compound	symmetry	functional	remark	E_f [eV atom⁻¹]
K2SICl3Br2	Fmm2	MACE-MPA-0+D3(BJ) (machine-learned potential)	-	-1.14
RaCu2Cl6	Immm	HSE	doubtful: it relaxed to a cell whose proportions differ from the given one's by over 8%	-1.19
Mg2TiGeO6	R3	DFT-LDA	doubtful: it includes the strain energy of another functional's geometry	-2.89
NbZrTa2Si2	I4mm	HSE	-	-0.69
KAgO₂	#47	DFT-LDA	-	-0.98
BeZnGe2Bi4	I-4	r²SCAN	-	0.18
GaAlWO₆	#163	BEEF-vdW	-	-2.23
ordered W₀.₇₅Mo₀.₂₅C	#35	PET-MAD-S 1.6 (machine-learned potential)	-	-0.21
ordered WSi₀.₅Ge₀.₅	#10	r²SCAN	-	0.41
PdRuGe	#194	PET-OMat-S (machine-learned potential)	-	-0.16
NaLuPo₂	#166	vdW-DF-C09	-	-1.01
KLaTl₂I₆	#146	MS1	-	-1.31
HgCd₂S₂Te	#156	GGA-PBEsol	-	-0.40
Zr₆Cr₃IrPt₂	#65	BLYP	doubtful: it includes the strain energy of another functional's geometry	-0.48
ordered Zr₀.₅Ti₁.₅Pd	#38	r²SCAN	-	-0.45
ordered Ga₀.₇₅Al₀.₂₅Sb₀.₇₅As₀.₂₅	#8	SCAN	doubtful: it includes the strain energy of another functional's geometry	-0.23
Hf₂ZrS₂Se₄	#12	PET-OMat-S+D3(BJ) (machine-learned potential)	-	-1.46
Sc₃IrGa₂Al₃	#189	PET-OMat-S (machine-learned potential)	-	-0.78
ordered Ga₀.₇₅Al₀.₂₅P₀.₂₅As₀.₇₅	#25	GGA-PBEsol	-	-0.37
NbPt₂S₃Se₃	#8	DFT-LDA	doubtful: it includes the strain energy of another functional's geometry	-0.60
CaCuPtSi₂	#119	MACE-MPA-0 (machine-learned potential)	-	-0.68
PbB₂SiO₆	#148	MACE-MPA-0 (machine-learned potential)	-	-2.39
TaB₄	#194	GGA-PBEsol	-	-0.26
ScMnFeCo3	R3m	r²SCAN+rVV10	-	-0.26
SrW₂Si₂C	#123	SOGGA11	-	-0.26
Al₃BP₃Sb	#156	TPSS	doubtful: it includes the strain energy of another functional's geometry	-0.12
RhPt2Mg3	P4/mmm	r²SCAN	-	-0.78
CuAgSiSe₃	#4	HSE	-	-0.39
In2Al2NSb3	Pmm2	r²SCAN+SOC	doubtful: it includes the strain energy of another functional's geometry	-0.06
ordered PbS₀.₂₅Se₀.₅Te₀.₂₅	#25	optB86b-vdW	-	-0.53
Sr₂InSbO₆	#12	GGA-PBEsol	-	-2.28
InGa2PAs2	P3m1	r²SCAN+D3(BJ)	doubtful: it includes the strain energy of another functional's geometry	-0.39